First-principles data

1. amorphous indium zinc oxide with an atomic In:Zn ratio of 5:1, In atom (bonded to 5 O; 3.51 Å from the defect) at an O vacancy holding two H (charge 0; as two H on metals; the missing O was bonded to 2 In and 1 Zn; nearest metals Zn at 2.0 Å, In at 2.2 Å, In at 2.5 Å, Zn at 2.7 Å and In at 3.5 Å): r²SCAN (remark: not checked against measurements; a learned potential made the glass; includes a lasting rearrangement of the glass; with the core hole its sign may differ) initial-state In 1s binding energy relative to the average for indium in the defect-free film 0.15 eV, ΔEB(In 1s, initial state) with respect to the same site in the defect-free cell 0.14 eV
2. In₂O₃ in the amorphous state, In atom (bonded to 6 O; 3.85 Å from the defect) at an O vacancy holding one H (charge +1; as H on metal; the missing O was bonded to 4 In; nearest metals In at 2.2 Å, In at 2.3 Å, In at 2.3 Å, In at 2.6 Å and In at 3.9 Å): r²SCAN (remark: not checked against measurements; a learned potential made the glass; without the cell's charged background, about 0.2 eV higher per unit of positive charge; with the core hole its sign may differ) initial-state In 1s binding energy relative to the average for indium in the defect-free film -0.20 eV, ΔEB(In 1s, initial state) with respect to the same site in the defect-free cell 0.04 eV
3. amorphous indium zinc oxide with an atomic In:Zn ratio of 1:1, In atom (bonded to 6 O; 3.65 Å from the defect) at an O vacancy holding two H (charge 0; as two H on metals; the missing O was bonded to 2 In and 2 Zn; nearest metals Zn at 2.0 Å, In at 2.1 Å, Zn at 2.5 Å, In at 2.7 Å and In at 3.4 Å): r²SCAN (remark: not checked against measurements; a learned potential made the glass; the structure isn't a minimum in HSE06; with the core hole its sign may differ) initial-state In 1s binding energy relative to the average for indium in the defect-free film -0.15 eV, ΔEB(In 1s, initial state) with respect to the same site in the defect-free cell -0.05 eV
4. amorphous indium gallium zinc oxide with an atomic ratio of In:Ga:Zn = 3:1:1, In atom (with a share of the trapped electrons; neighbours O at 2.06, 2.14 and 2.15 Å; nearest metal In at 2.80 Å; 5.17 Å from the defect) at interstitial H (charge -1; as a hydroxyl; nearest metals Zn at 2.3 Å, In at 2.4 Å, In at 2.5 Å, In at 3.0 Å and In at 3.2 Å): r²SCAN (remark: not checked against measurements; a learned potential made the glass; it may ionize in a larger cell; metals trap two of the electrons, and in HSE06 such forms are almost never as stable as charge +1; without the cell's charged background, about 0.2 eV higher per unit of positive charge; with the core hole its sign may differ) initial-state In 1s binding energy relative to the average for indium in the defect-free film 0.07 eV, ΔEB(In 1s, initial state) with respect to the same site in the defect-free cell 0.10 eV
5. amorphous indium gallium zinc oxide with an atomic ratio of In:Ga:Zn = 2:1:1, In atom (bonded to 4 O; 3.85 Å from the defect) at an O vacancy with one H 2.6 Å away (charge -1; as H on metal; the missing O was bonded to 3 In; the metals nearest to the vacant site are In at 1.7 Å, In at 1.8 Å, In at 2.3 Å, In at 3.1 Å and Ga at 3.4 Å): r²SCAN (remark: not checked against measurements; a learned potential made the glass; it may ionize in a larger cell; metals trap two of the electrons, and in HSE06 such forms are almost never as stable as charge +1; without the cell's charged background, about 0.2 eV higher per unit of positive charge; with the core hole its sign may differ) initial-state In 1s binding energy relative to the average for indium in the defect-free film 0.29 eV, ΔEB(In 1s, initial state) with respect to the same site in the defect-free cell 0.11 eV
6. amorphous In-Ga oxide (In:Ga = 2:1), In atom (with a share of the trapped electrons; neighbours O at 2.12, 2.14, 2.20, 2.24 and 2.36 Å; nearest metal Ga at 3.08 Å; 2.83 Å from the defect) at interstitial H (charge -1; as a hydroxyl; nearest metals In at 2.5 Å, Ga at 2.7 Å, In at 2.8 Å, In at 2.8 Å and Ga at 2.9 Å): r²SCAN (remark: not checked against measurements; a learned potential made the glass; it may ionize in a larger cell; metals trap two of the electrons, and in HSE06 such forms are almost never as stable as charge +1; includes a lasting rearrangement of the glass; without the cell's charged background, about 0.2 eV higher per unit of positive charge; with the core hole its sign may differ) initial-state In 1s binding energy relative to the average for indium in the defect-free film 0.26 eV, ΔEB(In 1s, initial state) with respect to the same site in the defect-free cell 0.27 eV
7. amorphous InGaZnO4 of low density (5.24 g/cm³), In atom (bonded to 4 O; 3.83 Å from the defect) at an O vacancy with one H 2.8 Å away (charge -1; as H on metal; the missing O was bonded to 2 Ga and 2 Zn; the metals nearest to the vacant site are Ga at 1.5 Å, Ga at 1.6 Å, Zn at 2.5 Å, Zn at 2.8 Å and Ga at 3.6 Å): r²SCAN (remark: not checked against measurements; a learned potential made the glass; metals trap two of the electrons, and in HSE06 such forms are almost never as stable as charge +1; without the cell's charged background, about 0.2 eV higher per unit of positive charge; with the core hole its sign may differ) initial-state In 1s binding energy relative to the average for indium in the defect-free film 0.26 eV, ΔEB(In 1s, initial state) with respect to the same site in the defect-free cell -0.08 eV
8. amorphous indium gallium zinc oxide with an atomic ratio of In:Ga:Zn = 5:1:3, In atom (with a share of the trapped electrons; neighbours O at 2.12, 2.15, 2.17 and 2.21 Å; nearest metal In at 2.91 Å; 3.73 Å from the defect) at an O vacancy holding one H (charge -1; as H on metal; the missing O was bonded to 2 In and 2 Zn; nearest metals Zn at 1.7 Å, Zn at 2.0 Å, In at 2.3 Å, In at 2.4 Å and Ga at 3.5 Å): r²SCAN (remark: not checked against measurements; a learned potential made the glass; it may ionize in a larger cell; metals trap two of the electrons, and in HSE06 such forms are almost never as stable as charge +1; without the cell's charged background, about 0.2 eV higher per unit of positive charge; with the core hole its sign may differ) initial-state In 1s binding energy relative to the average for indium in the defect-free film 0.19 eV, ΔEB(In 1s, initial state) with respect to the same site in the defect-free cell 0.33 eV
9. amorphous In-Ga-Zn oxide (In:Ga:Zn = 3:2:1), In atom (bonded to 6 O; 2.48 Å from the defect) at an O vacancy (charge +2; the missing O was bonded to 3 In and 1 Zn; nearest metals In at 2.3 Å, In at 2.3 Å, Zn at 2.5 Å, In at 2.5 Å and Ga at 3.4 Å): r²SCAN (remark: not checked against measurements; a learned potential made the glass; includes a lasting rearrangement of the glass; without the cell's charged background, about 0.2 eV higher per unit of positive charge; with the core hole its sign may differ) initial-state In 1s binding energy relative to the average for indium in the defect-free film -0.19 eV, ΔEB(In 1s, initial state) with respect to the same site in the defect-free cell 0.08 eV
10. amorphous indium gallium zinc oxide with an atomic ratio of In:Ga:Zn = 2:1:3, In atom (neighbours O at 2.07, 2.22, 2.24 and 2.29 Å; H at 1.78 Å; nearest metal In at 3.29 Å; 1.78 Å from the defect) at an O vacancy holding two H (charge +2; as one H on metal and a hydroxyl; the missing O was bonded to 3 In and 1 Zn; nearest metals In at 2.0 Å, Zn at 2.3 Å, In at 2.4 Å, In at 2.8 Å and Zn at 2.8 Å): r²SCAN (remark: not checked against measurements; a learned potential made the glass; without the cell's charged background, about 0.2 eV higher per unit of positive charge; with the core hole its sign may differ) initial-state In 1s binding energy relative to the average for indium in the defect-free film 0.58 eV, ΔEB(In 1s, initial state) with respect to the same site in the defect-free cell 0.34 eV
11. amorphous In-Ga-Zn oxide (In:Ga:Zn = 1:3:2), In atom (with a share of the trapped electrons; neighbours O at 2.09, 2.10, 2.22 and 2.26 Å; nearest metal Ga at 2.68 Å; 2.65 Å from the defect) at interstitial H (charge -1; as a hydroxyl; nearest metals Ga at 2.4 Å, Zn at 2.4 Å, In at 2.7 Å, Ga at 3.0 Å and Ga at 3.0 Å): r²SCAN (remark: not checked against measurements; a learned potential made the glass; metals trap two of the electrons, and in HSE06 such forms are almost never as stable as charge +1; without the cell's charged background, about 0.2 eV higher per unit of positive charge; with the core hole its sign may differ) initial-state In 1s binding energy relative to the average for indium in the defect-free film -0.11 eV, ΔEB(In 1s, initial state) with respect to the same site in the defect-free cell -0.09 eV
12. amorphous In-Zn oxide (In:Zn = 2:1), In atom (bonded to 5 O; 3.88 Å from the defect) at an O vacancy holding one H (charge +1; as H on metal; the missing O was bonded to 1 In and 2 Zn; nearest metals Zn at 1.9 Å, In at 1.9 Å, Zn at 2.4 Å, In at 3.4 Å and In at 3.5 Å): r²SCAN (remark: not checked against measurements; a learned potential made the glass; without the cell's charged background, about 0.2 eV higher per unit of positive charge; with the core hole its sign may differ) initial-state In 1s binding energy relative to the average for indium in the defect-free film 0.20 eV, ΔEB(In 1s, initial state) with respect to the same site in the defect-free cell 0.02 eV
13. amorphous indium gallium oxide with an atomic In:Ga ratio of 1:2, In atom (bonded to 5 O; 3.56 Å from the defect) at interstitial H (charge +1; as a hydroxyl; nearest metals Ga at 2.5 Å, Ga at 2.6 Å, Ga at 2.8 Å, Ga at 2.9 Å and In at 3.1 Å): r²SCAN (remark: not checked against measurements; a learned potential made the glass; includes a lasting rearrangement of the glass; without the cell's charged background, about 0.2 eV higher per unit of positive charge; with the core hole its sign may differ) initial-state In 1s binding energy relative to the average for indium in the defect-free film 0.26 eV, ΔEB(In 1s, initial state) with respect to the same site in the defect-free cell 0.13 eV
14. amorphous In-Ga-Zn oxide (In:Ga:Zn = 10:1:1), In atom (bonded to 6 O; 3.57 Å from the defect) at an O vacancy with one H 3.3 Å away (charge -1; as H on metal; the missing O was bonded to 2 Ga and 1 Zn; the metals nearest to the vacant site are Ga at 1.6 Å, In at 2.0 Å, Ga at 2.2 Å, Zn at 3.3 Å and In at 3.7 Å): r²SCAN (remark: not checked against measurements; a learned potential made the glass; it may ionize in a larger cell; metals trap two of the electrons, and in HSE06 such forms are almost never as stable as charge +1; includes a lasting rearrangement of the glass; without the cell's charged background, about 0.2 eV higher per unit of positive charge; with the core hole its sign may differ) initial-state In 1s binding energy relative to the average for indium in the defect-free film -0.31 eV, ΔEB(In 1s, initial state) with respect to the same site in the defect-free cell -0.07 eV
15. amorphous indium gallium zinc oxide with an atomic ratio of In:Ga:Zn = 2:1:2, In atom (bonded to 5 O; 3.16 Å from the defect) at interstitial H (charge +1; as a hydroxyl; nearest metals Zn at 2.5 Å, Zn at 2.5 Å, Ga at 2.5 Å, In at 2.7 Å and In at 3.2 Å): r²SCAN (remark: not checked against measurements; a learned potential made the glass; without the cell's charged background, about 0.2 eV higher per unit of positive charge; with the core hole its sign may differ) initial-state In 1s binding energy relative to the average for indium in the defect-free film 0.57 eV, ΔEB(In 1s, initial state) with respect to the same site in the defect-free cell 0.10 eV
16. amorphous indium gallium zinc oxide with an atomic ratio of In:Ga:Zn = 1:1:2, In atom (bonded to 6 O; 3.02 Å from the defect) at interstitial H (charge -1; as H on metal; nearest metals Zn at 1.8 Å, Zn at 1.8 Å, Zn at 2.5 Å, Zn at 2.7 Å and In at 3.0 Å): r²SCAN (remark: not checked against measurements; a learned potential made the glass; usually not the lowest form at this charge; without the cell's charged background, about 0.2 eV higher per unit of positive charge; with the core hole its sign may differ) initial-state In 1s binding energy relative to the average for indium in the defect-free film 0.16 eV, ΔEB(In 1s, initial state) with respect to the same site in the defect-free cell -0.01 eV